DFT results

- MgIn₃Sn₂ (010) surface in Cmmm, slab thickness = 14.3 Å: DFT (PBEsol) work function 4.2 eV
- Y5RhAu4 in P4/mmm, (110) surface, 10.0 Å film: vdW-DF work function 2.7 eV
- SrCa₅Mg₄ (110) surface in P4/mmm, slab thickness = 11.1 Å: vdW-DF3-opt1 work function 3.1 eV
- Sr2Cu3O5 in Cmmm, (100) surface, 7.8 Å film: HISS work function 4.9 eV
- PdZrSb₂ (100) surface in P4/nmm, slab thickness = 8.5 Å: r2SCAN+SOC work function 4.4 eV
- BaPt₂Ga₂, (100) slab, thickness of about 9 Å, with substitution of the outermost Ga by Sn: DFT (r2SCAN) work function 3.4 eV
- Hf₂NbGa (110) surface in P4/mmm, slab thickness = 9.7 Å: HISS work function 4.5 eV
- Ti₃IrO (110) surface in Cmcm, slab thickness = 8.6 Å: DFT (PBEsol) (remark: doubtful: the cells may differ in a second way, such as a distortion that only some of them made, so their differences needn't come from the stated change) work function 3.2 eV